DFT results

| formula | symmetry | theory | formation enthalpy [eV atom⁻¹] |
|---|---|---|---|
| InZr4N4 | I4/mmm | r²SCAN | -1.56 |
| PbCu2SiS4 | P3121 | HSE06 | -0.59 |